{"formula": "Ni₃Te₂Se₄", "sg": "C2/m", "xc": "r²SCAN+rVV10", "remark": "doubtful: it includes the strain energy of another functional's geometry", "formation enthalpy [eV atom⁻¹]": -0.28}
{"formula": "La₂GdO₃", "case": "slab cut parallel to the (101̄0) plane, approximately 9 Å thick, indexed in the ordered unit cell, with Lu on the outermost La sites", "xc": "DFT-PBEsol", "WF [eV]": 3.51}
{"formula": "TeAsCl", "case": "neutral tellurium-site vacancy in a sheet, supercell of 36 atoms", "xc": "HISS", "calculated width of the largest electronic gap close to EF [eV]": 1.988, "calculated energy gap between occupied and unoccupied states [eV]": 1.988}
{"formula": "Ba3Sr2Nb4O15", "sg": "P3m1", "xc": "DFT-r2SCAN", "remark": "doubtful: the cell and its end members may not have kept one structure", "excess enthalpy over a mechanical mixture of P3̄m1 Ba₅Nb₄O₁₅ and P3̄m1 Sr₅Nb₄O₁₅ [meV atom⁻¹]": 9.592}
{"formula": "La6RuTe5", "sg": "C2/m", "xc": "PET-OMat-S (machine-learned potential)", "VRH shear modulus G [GPa]": 23.60, "Hill-averaged Young's modulus [GPa]": 60.39, "VRH Poisson's ratio": 0.280, "polycrystalline longitudinal elastic wave velocity vl [km/s]": 3.450, "transverse wave speed cT in a polycrystalline solid [km/s]": 1.908, "Debye temperature ΘD from the average sound velocity [K]": 196.2}
{"formula": "AgBO₂ (silver metaborate)", "sg": "C2/c", "case": "(100) slab, 8.7 Å thick film", "xc": "DFT-r2SCAN", "CBM depth below vacuum [eV]": 5.16}
{"formula": "(112̄0) Ca₄N₂ClI surface", "sg": "R3̄m", "case": "9.2 Å thick film", "xc": "HSE12s", "CBM depth below vacuum [eV]": 1.93}
{"formula": "Sn2S3Te", "sg": "P1", "case": "neutral Te vacancy (site 2 of 2), 24-atom cell, from the pure elements", "xc": "MACE-MPA-0 (machine-learned potential)", "remark": "doubtful: it includes the strain energy of another functional's geometry", "formation enthalpy [eV]": 0.37}
{"formula": "AlGa₃P₂As₂", "sg": "Amm2", "xc": "DFT-PBEsol", "calculated width of the largest electronic gap close to EF [eV]": 1.142, "calculated energy gap between occupied and unoccupied states [eV]": 1.142}
{"formula": "PbZrO₃ (lead zirconate)", "sg": "Imma", "case": "neutral oxygen interstitial, supercell of 30 atoms", "xc": "optB86b-vdW", "total spin magnetic moment of the cell [μ_B]": 2, "max. atomic spin moment ms [μ_B]": 0.917}
{"formula": "(112̄0) AlGa₄N₂As₃ surface", "sg": "R3m", "case": "3.7 Å thick film", "xc": "HISS", "remark": "doubtful: it includes the strain energy of another functional's geometry", "surface formation energy [J/m^2]": 0.11}
{"formula": "(112̄0) AuLaO surface", "sg": "R3̄m", "case": "10.1 Å thick film", "xc": "r²SCAN+D3(BJ)-ATM", "CBM depth below vacuum [eV]": 2.69}